First-principles data

| Compound | Space group | Case | Method | Result | experimental value |
|---|---|---|---|---|---|
| GaScRa2O5 | Cmcm, orthorhombic | - | r²SCAN | density 7.46 g/cm³; energy above competing phases -32 meV/atom; cohesive energy 5.62 eV/atom | - |
| In2Sm11Tl11Se24 | P-3m1, trigonal | - | r²SCAN+rVV10 | density 7.07 g/cm³; energy above competing phases 19 meV/atom | - |
| ThCdF6 | P-6m2, hexagonal | - | r²SCAN | density 7.47 g/cm³; energy above competing phases 99 meV/atom; cohesive energy 5.15 eV/atom | - |
| thorium | Pm-3n, cubic | - | GGA-PBE | density 11.75 g/cm³; cohesive energy 6.15 eV/atom; states at Fermi level 1.51 per eV per atom | Th (Fm-3m): cohesive energy = 598 kJ/mol (atomisation enthalpy); Th (α, fcc, Fm-3m): density = 11.724 g/cm³ (298 K, X-ray diffraction) |
| mercury(II) molybdate | C2/c, monoclinic | - | r²SCAN | density 7.24 g/cm³; energy above competing phases -63 meV/atom; cohesive energy 4.49 eV/atom | - |
| Ru2B4H | P-6m2 | no spin | r²SCAN | density 7.22 g/cm³; cohesive energy 5.71 eV/atom; states at Fermi level 0.46 per eV per atom | - |
| W2N3 | R-3m | - | r²SCAN | density 12.13 g/cm³; cohesive energy 6.18 eV/atom; states at Fermi level 0.331 per eV per atom | - |
| ScRe2 | P63/mmc | - | GGA-PBE | density 13.31 g/cm³; energy above competing phases -160 meV/atom; cohesive energy 6.94 eV/atom; states at Fermi level 0.75 per eV per atom | - |